DFT results

Compound & Space group & Case & Functional & Remark & Result \\
\hline
tetragonal TaMoN & P4/nmm & Hf$_{Mo}$ defect, 1 in 8 & PET-OMat-S (machine-learned potential) & - & substitution energy 0.4 eV \\
Y6PSe3S2 & C2/m & neutral N interstitial, 36-atom cell & r2SCAN & - & mean density of states in a window of roughly ±0.4 eV centred on E$_F$ 0.315 states/eV per atom \\
Cd8S3Se3Te2 & Pm & neutral H interstitial, 32-atom cell & vdW-DF2 & - & theoretical largest spacing between adjacent energy levels near the Fermi level 0.250 eV; theoretical electronic gap between occupied and empty levels 0.000 eV \\
monoclinic Sr$_2$LaAl$_2$Ge$_4$ & C2/m & - & vdW-DF-cx & - & mean density of states in a window of roughly ±0.4 eV centred on E$_F$ 0.393 states/eV per atom \\
monoclinic Cu$_2$Ag$_2$TiTe$_4$ & C2 & - & r2SCAN & - & formation energy -0.3 eV atom⁻¹ \\
tetragonal BaSr$_2$Fe$_2$O$_6$ & I4/mmm & (101)-oriented surface, 7.6 Å film & PBEsol & not the ground state & theoretical electronic band gap 0.0 eV \\
tetragonal Sc$_5$NiAg$_4$ & P4/mmm & - & LDA & doubtful: it includes the strain energy of another functional's geometry & formation energy -0.3 eV atom⁻¹ \\
orthorhombic Cu$_2$CdSnSe$_2$Te$_2$ & Fmm2 & Cl$_{Te}$ defect, 1 in 8 & rev-vdW-DF2 & - & mean density of states in a window of roughly ±0.4 eV centred on E$_F$ 0.327 states/eV per atom \\